Task: estimate the MEAM (force field) result for CoNi5 (space group P-6m2).
Answer: Voigt–Reuss–Hill shear modulus 93.70 GPa, VRH Young's modulus 242.7 GPa, elastic stiffness constant C11 337.7 GPa, elastic stiffness constant C12 142.5 GPa, elastic stiffness constant C13 111.9 GPa and elastic stiffness constant C33 368.1 GPa